Simulation summary

r2SCAN+SOC predicts that ordered Al$_{0.5}$Ga$_{0.5}$Ge$_{2}$Sb [I$\bar{4}$] (remark: doubtful: it includes the strain energy of another functional's geometry) has a formation energy of 0.00 eV/atom.

SCAN+rVV10 predicts that an atomically thin sheet of ordered Hf$_{0.5}$Ti$_{0.5}$S$_{2}$ [C2/m] (4-layer) has an IP of 6.38 eV.

r2SCAN+D3(BJ) gives 2H-TaSe$_{2}$ [P6$_{3}$/mmc] (remark: doubtful: a reported test of magnetic order or of stability may not show what is said of it) an electronic density of states near the Fermi level (within about 0.4 eV) of 0.624 states/eV per atom.

r²SCAN gives Sc on the Cr site (Sc$_{\mathrm{Cr}}$) in rock-salt CrN [Fm$\bar{3}$m] (on 1 of 16 sublattice sites) (remark: not the ground state) an a-axis length of 4.199 Å, a mean dopant–neighbour distance over the 6 closest atoms of 2.168 Å and a ΔV$_{atom}$/V$_{atom}$ of 1.216 %.

SevenNet-l3i5 (machine-learned potential) gives the (1 0 0) surface of UPTe [I4/mmm] (t$_{film}$ = 4.0 Å) a surface energy of 0.79 J/m^2.

PBEsol gives Hf3ZrCo4Zn4 [Cm] a cell volume per atom of 14.6 Å3/atom.

PET-OMat-S (machine-learned potential) gives Cd on the In site (Cd$_{\mathrm{In}}$) (6-fold site) in intermetallic NiIn$_{3}$ [P4$_{2}$/mnm] (on 1 of 24 sublattice sites) a substitution energy of -0.14 eV.

BEEF-vdW gives the (0001) surface of intermetallic La$_{2}$Pt$_{6}$Zn [P$\bar{3}$m1] (t$_{film}$ = 18.2 Å) (remark: doubtful) a workfunction of 5.02 eV.

r2SCAN+D3(BJ) predicts that Bi$_{2}$Sb$_{3}$GaTe$_{9}$ [Cm] has an a-axis length of 20.86 Å, a cell parameter along the b axis of 4.250 Å, a unit-cell parameter c of 14.27 Å, a crystal density of 6.745 g cm⁻³, a mean nearest-neighbour (NN) spacing of 2.948 Å and a β (conventional cell) of 128.8 °.

r2SCAN+rVV10 gives the titanium iron ruthenium silicide Ti$_{3}$Fe$_{2}$Ru$_{4}$Si$_{3}$ [Imm2] (remark: doubtful) an electron band mass of 0.46 m_0.

PBEsol gives ZnRu7Si8 [I4/mmm] (close pair) (remark: doubtful) an energy of the pair relative to the two isolated defects of -0.256 eV.

PET-OMat-S (machine-learned potential) predicts that intermetallic TiPtAg [P2/m] (remark: doubtful: the cell and its end members may not have kept one structure) has an energy relative to the composition-weighted average of Pt$_{2}$Ag and Ti$_{2}$Ag in their Cmmm forms of -356.7 meV/atom.